DFT results

Formula & Case & Functional & Remark & Relative TS energy ΔETS (w.r.t. the gas-phase reactant and guest-free glass) [eV] \\
\hline
phosphosilicate glass (PSG) with P:Si = 1:8 (Si32P4O74 model) & reaction P-O + H2O → P-OH + H-O of one molecule with one P-O bond, one representative bond, r = 1.54 Å, attacked atom P (neighbors O ×4), leaving atom O (neighbors P ×1, Si ×1, bond angle 157°) & r²SCAN+rVV10 & barely checked against measurements; the glass is a bond-switching model; probably about 0.2 eV too low, to judge by coupled cluster on molecules; the highest of 2 saddles; the H passes by way of another atom; a higher saddle may lie on the way & 1.28 \\